Calculations on Ga₅NPAs₃ (#8) with PET-OMat-S (machine-learned potential) yield an elastic Debye temperature of 369.1 K.
Calculations on InGaAl₂Sb₄ (#38) with PBEsol yield an elastic Debye temperature of 246.8 K.
Calculations on CsNbOBrCl₃ (#1) with PBEsol yield an elastic Debye temperature of 144.6 K.
With PBEsol, we obtain for CsGeSeS₂ (#1) an elastic Debye temperature of 130.2 K.
Calculations on Cs₃Ag₂AuCl₆ (#12) with HSE06 yield an elastic Debye temperature of 58.19 K.
With PBEsol, we obtain for Si₅C₄Ge (#82) an elastic Debye temperature of 894.4 K.
Calculations on MgVO2 (C2/m) with LC-ωPBE yield an elastic Debye temperature of 802.0 K.
With PBEsol, we obtain for TiMo₂ (#63) an elastic Debye temperature of 391.7 K.
Calculations on BaAgSb (#187) with PBEsol yield an elastic Debye temperature of 213.2 K.
With PBEsol, we obtain for RbBiTe2 (R-3m) an elastic Debye temperature of 156.5 K.
Calculations on Li₂SrCaAs₂ (#164) with PBEsol yield an elastic Debye temperature of 368.1 K.
Calculations on MgRhZn (I4mm) with PBEsol yield an elastic Debye temperature of 370.5 K.